{"formula": "AlRh2S4(100) surface", "sg": "C2/m, No. 12", "xc": "the study of adsorption in HSE06+D4 (starting from r2SCAN+rVV10's structures)", "adsorption energy of hydrogen from HSE06 with the D4 dispersion correction [eV]": -0.99, "adsorption energy of sulfur from HSE06 with the D4 dispersion correction [eV]": -0.96, "difference in adsorption energies ΔE_ads(H) − ΔE_ads(S) from D4-corrected HSE06 [eV]": -0.03}
{"formula": "Li2Sr4MgZn3Ga2N8(102) surface", "sg": "P1, No. 1", "case": "slab: large", "xc": "the study of adsorption in HSE06+D4 (starting from r2SCAN's structures)", "remark": "on one of two sides that nearly tie; at this coverage", "adsorption energy of hydrogen from HSE06 with the D4 dispersion correction [eV]": -0.29}
{"formula": "Sc3Hf5N8(01-12) surface", "sg": "R-3m, No. 166", "xc": "the study of adsorption in HSE06+D4 (starting from r2SCAN's structures)", "remark": "on one of two sides that nearly tie", "adsorption energy of hydrogen from HSE06 with the D4 dispersion correction [eV]": -0.63}
{"formula": "Ni2N(110) surface", "sg": "P4/mmm, No. 123", "xc": "the study of adsorption in HSE06+D4 (starting from r2SCAN's structures)", "adsorption energy of hydrogen from HSE06 with the D4 dispersion correction [eV]": -0.61, "ΔE_ads(CO) at the HSE06-D4 level [eV]": -1.32, "E_ads(H) − E_ads(CO) (HSE06+D4) [eV]": 0.71}
{"formula": "Ti2Mo4ZnGeC4", "sg": "P-6m2", "case": "(0001) surface", "xc": "the study of adsorption in HSE06+D4 (starting from r2SCAN's structures)", "adsorption energy of hydrogen from HSE06 with the D4 dispersion correction [eV]": -1.09}
{"formula": "RbReF6", "sg": "R-3", "case": "(11-20) surface", "xc": "the study of adsorption in HSE06+D4 (starting from r2SCAN's structures)", "adsorption energy of hydrogen from HSE06 with the D4 dispersion correction [eV]": -0.56}
{"formula": "RbAuSe3(010) surface", "sg": "C2/c, No. 15", "xc": "the study of adsorption in HSE06+D4 (starting from r2SCAN+rVV10's structures)", "adsorption energy of hydrogen from HSE06 with the D4 dispersion correction [eV]": 0.69}
{"formula": "Rh2Pt8Si5(001) surface", "sg": "I4/mmm, No. 139", "xc": "the study of adsorption in HSE06+D4 (starting from r2SCAN's structures)", "adsorption energy of hydrogen from HSE06 with the D4 dispersion correction [eV]": -0.47, "adsorption energy of sulfur from HSE06 with the D4 dispersion correction [eV]": -0.94, "difference in adsorption energies ΔE_ads(H) − ΔE_ads(S) from D4-corrected HSE06 [eV]": 0.47}
{"formula": "Hf10TaNbSi20As4(100) surface", "sg": "P-1, No. 2", "xc": "the study of adsorption in HSE06+D4 (starting from r2SCAN's structures)", "adsorption energy of hydrogen from HSE06 with the D4 dispersion correction [eV]": -0.38, "ΔE_ads(OH) at the HSE06-D4 level [eV]": 0.05, "E_ads(H) − E_ads(OH) (HSE06+D4) [eV]": -0.43}
{"formula": "Ni3Sn4", "sg": "C2/m", "case": "(001) surface", "xc": "the study of adsorption in HSE06+D4 (starting from r2SCAN's structures)", "adsorption energy of hydrogen from HSE06 with the D4 dispersion correction [eV]": -0.27}
{"formula": "YAgSb2", "sg": "P4/nmm", "case": "(112) surface", "xc": "the study of adsorption in HSE06+D4 (starting from r2SCAN's structures)", "adsorption energy of hydrogen from HSE06 with the D4 dispersion correction [eV]": -0.11, "ΔE_ads(CO) at the HSE06-D4 level [eV]": -0.74, "E_ads(H) − E_ads(CO) (HSE06+D4) [eV]": 0.63}
{"formula": "Nb2Al2C(0001) surface", "sg": "P-3m1, No. 164", "xc": "the study of adsorption in HSE06+D4 (starting from r2SCAN's structures)", "adsorption energy of hydrogen from HSE06 with the D4 dispersion correction [eV]": -0.44}
{"formula": "Ge10Si7(0001) surface", "sg": "R-3m, No. 166", "case": "slab: large", "xc": "the study of adsorption in HSE06+D4 (starting from r2SCAN's structures)", "adsorption energy of hydrogen from HSE06 with the D4 dispersion correction [eV]": -0.22}
{"formula": "Pt14PTe13", "sg": "R3", "case": "(0001) surface", "xc": "the study of adsorption in HSE06+D4 (starting from r2SCAN's structures)", "adsorption energy of hydrogen from HSE06 with the D4 dispersion correction [eV]": -0.49, "ΔE_ads(CO) at the HSE06-D4 level [eV]": -0.38, "E_ads(H) − E_ads(CO) (HSE06+D4) [eV]": -0.11}
{"formula": "Cu11S9(0001) surface", "sg": "R3m, No. 160", "xc": "the study of adsorption in HSE06+D4 (starting from r2SCAN's structures)", "adsorption energy of hydrogen from HSE06 with the D4 dispersion correction [eV]": -0.02}
{"formula": "Ta3Al2C(110) surface", "sg": "P4132, No. 213", "xc": "the study of adsorption in HSE06+D4 (starting from r2SCAN's structures)", "adsorption energy of hydrogen from HSE06 with the D4 dispersion correction [eV]": -1.42, "adsorption energy of nitrogen from HSE06 with the D4 dispersion correction [eV]": -2.10, "difference in adsorption energies ΔE_ads(H) − ΔE_ads(N) from D4-corrected HSE06 [eV]": 0.68}